First-principles data

monoclinic ZnCd₃S₂Se₂ [Pm, #6], +1.5% [010] uniaxial strain, lateral dimensions fixed; DFT (PBE); average nearest-neighbor distance: 2.525 Å; minimum first-shell coordination distance d_min of Se: 2.504 Å; d_max from Se to its first coordination shell: 2.683 Å
trigonal ordered Ga₀.₅Al₀.₅N [P3m1, #156]; HSE06@PBE; calculated direct band gap: 3.721 eV
ZrTi3Si4 [Pmm2]; DFT (PBE); unit-cell edge length a: 3.681 Å; b-axis length: 7.497 Å; unit-cell edge length c: 4.572 Å; mass density: 4.569 g/cm³; average nearest-neighbor distance: 2.620 Å
orthorhombic Sn₆Ni₃Co₃Mg [Cmm2, #35], under biaxial strain of -1.6% in the (001) plane; DFT (PBE); net magnetic moment μ: 0.09 μB/atom